According to N12, Mg2ZnC3N6 in C2/m (at 16 GPa) has a computed VBM–CBM gap of 3.37 eV. At the HSE06+D3(BJ) level, Hf2Zr2SeS4Te3 in Pm, monoclinic shows a computed VBM–CBM gap of 0.00 eV. According to HLE17, Fe2Co2PtNi in P4/mmm, tetragonal has a computed VBM–CBM gap of 0.00 eV. At the LDA (VWN) level, PbBeZn2S4 in P3m1, trigonal shows a computed VBM–CBM gap of 0.70 eV. At the LDA level, Zr3C2N in I4/mmm shows a computed VBM–CBM gap of 0.00 eV. According to HSE06, BaCu2GeS3Se in P1, triclinic ((100) in-plane biaxial strain of +2%, no out-of-plane cell relaxation) has a computed VBM–CBM gap of 2.03 eV. According to N12, Ga2NAs in P3m1, trigonal has a computed VBM–CBM gap of 0.00 eV. According to HSE06, Li3BrI2 in I4/mmm, tetragonal has a computed VBM–CBM gap of 5.28 eV. According to HSEsol, Ti3Zn2Al in P4/mmm, tetragonal has a computed VBM–CBM gap of 0.00 eV. According to HISS, ZrSnO4 in Cmmm, orthorhombic has a computed VBM–CBM gap of 5.04 eV. According to rSCAN, A15 Mo3Ge has a computed VBM–CBM gap of 0.00 eV. Experimentally, Mo3Ge (Pm-3n) has a band gap of 0 eV (A15, a metal, no gap). At the DSH level, GaIn3N4 in Pmn21 shows a computed VBM–CBM gap of 1.23 eV.